First-principles data

r2SCAN+rVV10//rev-vdW-DF2 run on adsorbed CO2 on tetragonal WSi2(112) (Si termination, 12.9 O/nm² preadsorbed), cell cross-section 1.24 nm^2 (remark: the same calculation in rev-vdW-DF2 missed its lab check on clean surfaces; the surface itself rearranges; the layer rearranges into a higher form than its reference, and a lower one may exist; may include a further rebuilding of the surface) finished: adsorption energy E_ads (negative = bound) = -1.21 eV, ΔΔE_ads vs. clean surface (positive = weaker binding) = -0.09 eV
DFT (r2SCAN) run on HZO (Pc), W–vacancy complex (W_Hf–V_O), polar orthorhombic phase, alternating Hf/Zr (001) layers, charge state +2, O site coordinated by 2 Hf (2.13–2.25 Å) and 2 Zr (2.13–2.26 Å) (remark: such values missed their lab check; the ground state's spin is unsure) finished: O 1s binding energy shift relative to defect-free bulk in the initial-state approximation (single atom 3.0 Å from the defect centre) = 0.33 eV, average change in oxygen 1s binding energy from its perfect-crystal value for 2 atoms 3.1 Å from the defect center (initial-state approximation) = 0.28 eV, O 1s binding energy shift relative to defect-free bulk in the initial-state approximation (single atom 3.2 Å from the defect centre) = 0.46 eV, O 1s binding energy shift relative to defect-free bulk in the initial-state approximation (single atom 3.4 Å from the defect centre) = 0.48 eV, O 1s binding energy shift relative to defect-free bulk in the initial-state approximation (single atom 4.3 Å from the defect centre) = 0.21 eV
DD-PBE0 on HSE06 geometries run on gallium nitride, Be substituting for Ga, charge 0, spin 1/2, about C3v symmetry, nucleus: Ga with 4 N at 1.95 Å, 2.98 Å from the atom with the most spin (remark: the isotropic part lacks core polarization) finished: isotropic hf interaction constant a of ⁶⁹Ga = -5.29 MHz, b(⁶⁹Ga) (axial hf term, A∥ = a + 2b) = 0.33 MHz
DFT (r2SCAN) run on amorphous In2O3, O atom (bonded to 3 In; 3.07 Å from the defect) at an O vacancy with one H 2.6 Å away (charge -1; as H on metal; the missing O was bonded to 4 In; the metals nearest to the vacant site are In at 1.8 Å, In at 2.1 Å, In at 2.3 Å, In at 3.0 Å and In at 3.9 Å) (remark: not checked against measurements; a learned potential made the glass; it may ionize in a larger cell; metals trap two of the electrons, and in HSE06 such forms are almost never as stable as charge +1; without the cell's charged background, about 0.2 eV higher per unit of positive charge; with the core hole its sign may differ) finished: ΔEB(O 1s, initial state) with respect to the pristine-film O average = -0.50 eV, O 1s binding energy shift in the initial-state approximation, relative to the same atom without the defect = 0.19 eV
r2SCAN ΔSCF on r2SCAN+rVV10 geometries run on hydroxylated (-111) surface of monoclinic ZrO2 with 4.5 bridging OH groups per nm², N atom (in C12H29N3Ta; bonded to 2 C and Ta; N-C 1.46 to 1.47 Å, N-Ta 2.02 Å) of the adsorbed product of the step O-H* + Ta(NtBu)(NEt2)3 → O-Ta(NtBu)(NEt2)2* + HNEt2, adsorption density 0.75 nm⁻² (remark: not checked against measurements; the product may have lower forms) finished: N 1s binding energy shift with respect to N bonded to 2 C and Ta in gas-phase TBTDET = -0.51 eV, initial-state part of the N 1s shift (relative to N bonded to 2 C and Ta in gaseous Ta(NtBu)(NEt2)3) = 0.46 eV, final-state (screening) part of the N 1s shift (relative to N bonded to 2 C and Ta in gaseous Ta(NtBu)(NEt2)3) = -0.97 eV
hybrid DFT (HSE06) run on interstitial O atom close to the interface between SiO2 and Si(001) (model no. 2), 5.7 Å inward from interface 2 in amorphous SiO2, bonded to 1 O + 1 Si at q = 0 and to 2 Si at q = -2 (remark: one site in one model; a metastable level; this method missed its lab check; includes rebonding) finished: mass-weighted structural difference between the equilibrium geometries in charge states 0 and -1 = 13.3 amu^½ Å
hybrid DFT (HSE06) run on an O vacancy with added N near the interface of amorphous SiO2 on amorphous InGaZnO4 (model 2), 0.5 Å into the amorphous InGaZnO4 from interface 2 (remark: one site in one model) finished: net spin magnetic moment in charge state +5 = 0.00 μB, distance from the N atom to its nearest bonded neighbor, O, in the +5 charge state = 1.187 angstrom, IAO charge on the nitrogen atom (q = +5) = 0.29 e
r2SCAN+rVV10 run on Ir(111), with a quarter layer of O in fcc hollows (2×2), band of the bend of CH bonded to two C and Ru (mixed with the C-C stretch of CH bonded to two C and Ru; the 5th highest in wavenumber of 7 such; 7 modes per cell) at the reacting site after the step RuCp2 → C10H9Ru* + H* (RuCp2 dissociates at a C-H bond of a ring), 1.0 nm² cell (remark: such values missed their lab check in r2SCAN+rVV10; the product may have lower forms) finished: intensity-weighted mean harmonic frequency = 1042 1/cm, harmonic vibrational frequency upon H-to-D isotopic substitution = 772 1/cm
r2SCAN+rVV10 with HSE06 band edges run on stibnite (antimony trisulfide), Si substituting for Sb, at the 4c position, 5 × S at ⟨d⟩ = 2.70 Å (remark: this method missed its lab check) finished: transition level ε(+/-) measured from the VBM = 1.39 eV, transition level ε(+/-) measured down from the CBM = 0.43 eV
ωB97X-D3(BJ) run on reactant complex for gas-phase oxidative addition of HF to RhCl3 to give RhHCl3F, singlet state finished: q_Hirshfeld (first reactant fragment) = -0.09 e
r2SCAN+rVV10 run on bare AlN(10-10) surface, Cl atom (in Cl4Si2; bonded to Si; one of 2 alike) of reacted Si2Cl6 (split into Cl4Si2 (on Al and N) and 2 × Cl (on Al)), adsorption density 1.08 nm⁻² (remark: other products may be lower) finished: chlorine–silicon bond length = 2.02 angstrom, Δz above the uppermost heavy atom of the adsorbate-free surface = 3.4 angstrom
harmonic transition-state theory on RPBE//rev-vdW-DF2 run on reaction Ru(chd)(CO)3* → Ru(chd)(CO)2* + CO* on Ru(10-15) precovered with 5.9 O per nm², 1.69 nm² cell, chd: 1,3-cyclohexadiene (remark: a ligand is bound by another atom than usual; the layer rearranges into a higher form than its reference, and a lower one may exist; an adsorbed state may be short-lived; the search may have missed a lower arrangement of the layer; may be too fast, as any rise to the separated fragments isn't counted; the reactant is unbound in this method, so this means little) finished: log10 of the forward rate coefficient in s⁻¹ at 200 °C = 12.9, log10 of the forward rate coefficient in s⁻¹ at 300 °C = 12.9, log10 of the forward rate coefficient in s⁻¹ at 400 °C = 12.9
rev-vdW-DF2//r2SCAN+rVV10 run on Si(111), with one OH on each top Si atom, reaction O-H* + AlMe3 → O-AlMe2* + CH4 (first ligand exchange), slab area 1.15 nm² per cell (remark: r2SCAN+rVV10 missed its lab check on barriers) finished: activation energy Ea measured from the adsorbed state = 0.47 eV, ΔETS (vs. separated reactants) = -0.62 eV, activation barrier for the reverse reaction, starting from the adsorbed products = 1.46 eV
hybrid DFT (HSE06) run on N-vacancy defect near the interface between Si2N2O and Si(001), site in the amorphous Si2N2O film, 0.4 Å off interface 1, CN = 3 (Si) (remark: one site in one model; one charge is only metastable; this method missed its lab check) finished: thermodynamic transition level ε(+1/-1) relative to the valence band maximum of amorphous Si2N2O = 2.88 eV, energy from the +1/-1 transition level up to the amorphous Si2N2O CBM = 2.13 eV
PBEsol on HSE06 geometries run on o-hafnium oxide (Pca2_1), W substituting for Hf, charge +1, spin 1/2, about C1 symmetry, nucleus: Hf with 7 O at 2.02 to 2.24 Å, 3.39 Å from the atom with the most spin (remark: the electron may be partly the host's own) finished: net unpaired spin inside the atomic Voronoi polyhedron = 0.009 electrons
r2SCAN+rVV10 run on polar orthorhombic (Pca21) Hf0.75Zr0.25O2 with Ca on 6.25% of the cation sites and compensating vacancies on 3.12% of the O sites, stress-free, one quasi-random Hf23Zr7Ca2O62 cell finished: effective coordination of Ca atoms = 5.9, average first-shell bond length of Ca = 2.305 angstrom, effective coordination of Hf atoms = 6.6, average first-shell bond length of Hf = 2.127 angstrom, effective coordination of Zr atoms = 6.4, average first-shell bond length of Zr = 2.131 angstrom
DFT (r2SCAN) run on zirconium carbide (Fm-3m), under (111)[11-2] shear, all other stress components relaxed finished: separation of the zirconium–carbon neighbours most extended by the load when sheared to 0% strain = 2.356 angstrom, separation of the zirconium–carbon neighbours most extended by the load when sheared to 1.4% strain = 2.364 angstrom, separation of the zirconium–carbon neighbours most extended by the load when sheared to 3.5% strain = 2.376 angstrom, separation of the zirconium–carbon neighbours most extended by the load when sheared to 7% strain = 2.399 angstrom, separation of the zirconium–carbon neighbours most extended by the load when sheared to 10.5% strain = 2.423 angstrom, separation of the zirconium–carbon neighbours most extended by the load when sheared to 14% strain = 2.450 angstrom
PBEsol ΔSCF on r2SCAN+rVV10 geometries run on bare Ge(100) p(2×2) surface with tilted dimers, C atom (bonded to 3 H and O) of intact adsorbed SiMe3(OMe), adsorption density 0.78 nm⁻² (remark: not checked against measurements) finished: shift of the C 1s binding energy relative to C bonded to 3 H and O in gaseous SiMe3(OMe) = -0.75 eV
transition-state theory on r2SCAN+rVV10 run on one Zr adatom at the triangular-microfaceted B step of the Al(111) surface (remark: this method missed its lab check on barriers; the adatom is metastable, as it's lower once it enters or rearranges the surface; the prefactor is assumed, and may be tenfold off) finished: per-path rate constant for hopping along the foot of the step at 25 °C = 1.1e+09 s⁻¹, per-path rate constant for hopping along the foot of the step at 100 °C = 5.1e+09 s⁻¹, per-path rate constant for hopping along the foot of the step at 250 °C = 2.8e+10 s⁻¹, per-path rate constant for hopping along the foot of the step at 400 °C = 7.3e+10 s⁻¹
hybrid DFT (HSE06) run on carbon (Fd-3m), substitutional Zr impurity, charge-state-specific ground-state geometry finished: (0/-1) charge transition level above the VBM at -1.5% hydrostatic volume change = 4.883 eV, (0/-1) charge transition level above the VBM at +1.5% hydrostatic volume change = 4.829 eV, ε(0/-1) − E_VBM at -2% (001) biaxial strain, lowest-energy orientation = 4.578 eV, ε(0/-1) − E_VBM at +2% (001) biaxial strain, lowest-energy orientation = 4.396 eV, defect level E(0/-1) − Ev in the most stable orientation, uniaxially stressed along [110] to -1% strain = 4.873 eV, defect level E(0/-1) − Ev in the most stable orientation, uniaxially stressed along [110] to +1% strain = 4.859 eV
rev-vdW-DF2 run on MoF5 adsorbed on Mo(110) with a precoverage of 10.7 NH nm⁻², cell cross-section 1.12 nm^2 (remark: the layer rearranges into a higher form than its reference, and a lower one may exist; an adsorbed state may be short-lived; it may split as it lands) finished: net Bader charge of the adsorbate = -1.31 e, work function shift upon adsorption = 1.81 eV, highest adsorbate normal-mode frequency (harmonic approximation) = 563 1/cm
r2SCAN+rVV10 run on SiOₓ glass (x = 1.75, simulated as Si40O70), one HF molecule, most favorable site in one cell, center to nearest glass atom 2.74 Å before insertion, shortest contact after insertion 1.77 Å for H–O (remark: not checked against measurements; the glass is a bond-switching model) finished: dissolution energy (referenced to the free gas, negative if favorable) = -0.49 eV, solution-energy zero-point correction ΔE_ZPE = 0.07 eV
hybrid DFT (HSE06) run on h-BN (P63/mmc), C on B's site next to a vacancy of B, at the measured lattice, charge -1, spin 1/2, about Cs symmetry, nucleus: B with 3 N at 1.40 to 1.49 Å, 3.75 Å from the atom with the most spin (remark: in a test radical the isotropic part was over 25% off the all-electron value) finished: boron-11 hyperfine tensor eigenvalue closest to zero = 3.46 MHz, intermediate-magnitude principal value of A(¹¹B) = 5.90 MHz, largest-magnitude principal value of the ¹¹B hyperfine tensor = 19.9 MHz, core contribution to A_iso(¹¹B) = 0.07 MHz
rev-vdW-DF2 run on Al(CH3)2Cl* ⟶ Al(CH3)Cl* + CH3* on Al/Sc-terminated Al3Sc(111) with an acetylacetonate areal density of 2.5 per nm², 2.03 nm² cell, acac: acetylacetonate (remark: this method missed its lab check on clean surfaces' barriers; the barrier may be too high, as the path starts above the reactants' lowest state) finished: reaction barrier measured from the adsorbed reactant = 1.15 eV, transition-state energy referenced to the vapour-phase reactant = -0.18 eV